Calculated properties

## K2Co(SO4)2·6H2O Tutton's salt
r²SCAN+U results
magnetic moment: 0.10 μ_B/atom